ZrCl4 (P2/c), -1.2% uniaxial strain along [100] | PBE+D3(BJ) | static dielectric constant κ 6.1
trigonal Mo2Se3Te (P3m1), -1.6% biaxial strain parallel to (0001) | PBE+D3(BJ) (remark: doubtful) | static dielectric constant κ 16.6
ScTlS2 (P63/mmc), -1% biaxial strain in the (10-10) plane | PBEsol | static dielectric constant κ 26.2
tetragonal Ti2CO2 (I-4m2), under 3 GPa pressure | PBEsol (remark: doubtful) | static dielectric constant κ 22.2